DFT results

With hybrid DFT (HSE06), we obtain for a (0001)-oriented W₂Se₃S surface (P6̄m2, #187) (S termination above W, from the bulk band edges) a conduction band minimum below the vacuum level of 4.37 eV.

Calculations on a (1 1 0)-oriented Sc₂MgGa₂ surface (P4/mbm, #127) (2 Mg termination above Sc) with DFT (r2SCAN) yield an electron work function of 3.60 eV.